Task: estimate the DFT (PBEsol) result for a Si substitutional on C (Si_C) in rock-salt niobium carbide (space group No. 225) (6.25% Si-doped).
Answer: lattice parameter along the a axis 4.493 angstrom, average distance from the dopant site to its 6 nearest neighbors 2.409 angstrom and volumetric strain based on volume per atom 3.141 %

Task: estimate the DFT (PBE) result for Mo₂WTa (space group No. 35).
Answer: lattice parameter along the a axis 3.197 angstrom, unit-cell parameter b 4.555 angstrom and lattice parameter c 9.014 angstrom

Q: What does DFT (PBE) give for a Ga substitutional on Sn (Ga_Sn) in SnGeSi₈ (space group No. 160) (substituted fraction x = 1/4)?
A: The lattice parameter along the a axis is 3.944 angstrom, the lattice parameter c is 48.77 angstrom, the average distance from the dopant site to its 4 nearest neighbors is 2.420 angstrom and the volumetric strain based on volume per atom is -1.252 %.

Task: estimate the PBE+D3(BJ) result for a Ti substitutional on Pt (Ti_Pt) (next to 6 Se) in PtSSe (space group No. 156) (substituted fraction x = 1/8).
Answer: lattice parameter along the a axis 3.586 angstrom, lattice parameter c 10.68 angstrom, average distance from the dopant site to its 6 nearest neighbors 2.576 angstrom and volumetric strain based on volume per atom 0.499 %